Calculated properties

* W(110)/Al0.67Sc0.33N(0001)/Mo(110) capacitor, listed top to bottom, with wurtzite Al0.67Sc0.33N, short-circuited, 8 cation planes thick, ordered alloy with zigzag chains of the rarer cation, bcc Mo and bcc W strained to fit the film, abrupt single-domain model, polarized away from the top interface, at the interface that the polarization points toward: r²SCAN+rVV10 (remark: not checked against measurements) interfacial Al–Mo contact density (Al in the film, Mo in the electrode) 19.3 per nm², length of the shortest contact between aluminum in the film and molybdenum in the electrode 2.74 angstrom, mean interfacial bond length between film Al and electrode Mo 2.99 angstrom, interfacial Sc–Mo contact density (Sc in the film, Mo in the electrode) 15.7 per nm², length of the shortest contact between scandium in the film and molybdenum in the electrode 2.76 angstrom, mean interfacial bond length between film Sc and electrode Mo 3.43 angstrom